Calculated properties

## N-Nb2O5 in C2/m, interstitial Be
the study of a defect (r2SCAN, against HSE06's band edges) results
defect's formation energy in mid-gap, under the growth that favours it: -3.00 eV
interstitial's formation energy in mid-gap, from its element: -5.95 eV

## ordered Mg<sub>2.5</sub>Zn<sub>0.5</sub>N<sub>2</sub> in Pmmn, interstitial Al
the study of a defect (r2SCAN, against HSE06's band edges) results
defect's formation energy in mid-gap, under the growth that favours it: 0.83 eV
interstitial's formation energy in mid-gap, from its element: -2.00 eV

## NaCl-type MgSe, Mg-site Na
the study of a defect (r2SCAN, against HSE06's band edges, with one trapped carrier's self-interaction removed) results
defect's formation energy in mid-gap, under the growth that favours it: -0.24 eV

## In<sub>5</sub>SnSb<sub>3</sub>Te in P1, interstitial C
the study of a defect (r2SCAN+rVV10, against HSE06's band edges) results
defect's formation energy in mid-gap, under the growth that favours it: 4.11 eV
interstitial's formation energy in mid-gap, from its element: 4.11 eV

## monoclinic LaTaO<sub>4</sub> in P2<sub>1</sub>/c, interstitial Ni
the study of a defect (r2SCAN, against HSE06's band edges) results
defect's formation energy in mid-gap, under the growth that favours it: 0.64 eV
interstitial's formation energy in mid-gap, from its element: 0.64 eV

## 2H-SiC in P6<sub>3</sub>mc, Si-site Be
the study of a defect (r2SCAN, against HSE06's band edges) results
defect's formation energy in mid-gap, under the growth that favours it: 2.48 eV

## BiTaO<sub>4</sub> in Pnna, interstitial Na
the study of a defect (r2SCAN, against HSE06's band edges, with one trapped carrier's self-interaction removed) results
defect's formation energy in mid-gap, under the growth that favours it: 1.67 eV
interstitial's formation energy in mid-gap, from its element: -0.45 eV

## luzonite Ga<sub>0.75</sub>Al<sub>0.25</sub>As, Ga-site Si
the study of a defect (r2SCAN, against HSE06's band edges) results
defect's formation energy in mid-gap, under the growth that favours it: 0.41 eV

## Cd3Se2S in Cc, interstitial C
the study of a defect (r2SCAN+rVV10, against HSE06's band edges) results
defect's formation energy in mid-gap, under the growth that favours it: 4.63 eV
interstitial's formation energy in mid-gap, from its element: 4.63 eV

## BiCoC3O3 in I41/amd, B on C's site
the study of a defect (r2SCAN+rVV10, against HSE06's band edges) results
defect's formation energy in mid-gap, under the growth that favours it: 2.29 eV

## AgHg<sub>2</sub>AlS<sub>4</sub> in I-42m, interstitial Cu
the study of a defect (r2SCAN, against HSE06's band edges) results
defect's formation energy in mid-gap, under the growth that favours it: 0.35 eV
interstitial's formation energy in mid-gap, from its element: 0.11 eV

## Ca<sub>6</sub>Sn<sub>2</sub>O in Fm-3m, interstitial Al
the study of a defect (r2SCAN, against HSE06's band edges) results
defect's formation energy in mid-gap, under the growth that favours it: 3.34 eV
interstitial's formation energy in mid-gap, from its element: 2.66 eV

## Ba<sub>3</sub>Mo<sub>2</sub>O<sub>9</sub> in R-3c, Mo-site Ti
the study of a defect (r2SCAN, against HSE06's band edges) results
defect's formation energy in mid-gap, under the growth that favours it: 1.55 eV

## ordered In<sub>0.125</sub>Ga<sub>0.875</sub>As in F-43m, interstitial Mg
the study of a defect (r2SCAN, against HSE06's band edges) results
defect's formation energy in mid-gap, under the growth that favours it: 1.65 eV
interstitial's formation energy in mid-gap, from its element: 0.85 eV

## tungstenite (WS<sub>2</sub>) in P6<sub>3</sub>/mmc, S-site Br
the study of a defect (r2SCAN+rVV10, against HSE06's band edges) results
defect's formation energy in mid-gap, under the growth that favours it: 1.65 eV

## Mg2Si in Fm-3m, interstitial Ag
the study of a defect (r2SCAN, against HSE06's band edges) results
defect's formation energy in mid-gap, under the growth that favours it: 0.96 eV
interstitial's formation energy in mid-gap, from its element: 0.84 eV

## ordered Ga<sub>0.25</sub>Al<sub>0.75</sub>N in Pm, Ga-site Zn
the study of a defect (r2SCAN, against HSE06's band edges, with one trapped carrier's self-interaction removed) results
defect's formation energy in mid-gap, under the growth that favours it: 1.26 eV

## Mg<sub>2</sub>Ti<sub>3</sub>O<sub>8</sub> in P6<sub>3</sub>mc, interstitial Na
the study of a defect (r2SCAN, against HSE06's band edges, with one trapped carrier's self-interaction removed) results
defect's formation energy in mid-gap, under the growth that favours it: -0.61 eV
mid-gap cost of interstitial Na from its element: -1.98 eV

## Li<sub>2</sub>Se<sub>2</sub> in P-1, interstitial H
the study of a defect (r2SCAN, against HSE06's band edges) results
defect's formation energy in mid-gap, under the growth that favours it: 1.62 eV

## Mg<sub>2</sub>ZrO<sub>4</sub> in C2/m, interstitial Ni
the study of a defect (r2SCAN, against HSE06's band edges) results
defect's formation energy in mid-gap, under the growth that favours it: 1.03 eV
interstitial's formation energy in mid-gap, from its element: 1.03 eV

## ordered In<sub>1.5</sub>Al<sub>0.5</sub>O<sub>3</sub> in R-3, interstitial S
the study of a defect (r2SCAN, against HSE06's band edges) results
defect's formation energy in mid-gap, under the growth that favours it: 3.49 eV
interstitial's formation energy in mid-gap, from its element: 3.35 eV

## Mg2SeS in P-4m2, interstitial Co
the study of a defect (r2SCAN, against HSE06's band edges) results
defect's formation energy in mid-gap, under the growth that favours it: 1.56 eV
interstitial's formation energy in mid-gap, from its element: 1.56 eV

## monoclinic As<sub>2</sub>Se<sub>3</sub> in P2<sub>1</sub>/c, Se-site C
the study of a defect (r2SCAN+rVV10, against HSE06's band edges) results
defect's formation energy in mid-gap, under the growth that favours it: 2.81 eV

## Sr<sub>5</sub>Ga<sub>6</sub>O<sub>14</sub> in P2<sub>1</sub>/c, Ga-site Sn
the study of a defect (r2SCAN, against HSE06's band edges, with one trapped carrier's self-interaction removed) results
defect's formation energy in mid-gap, under the growth that favours it: 0.22 eV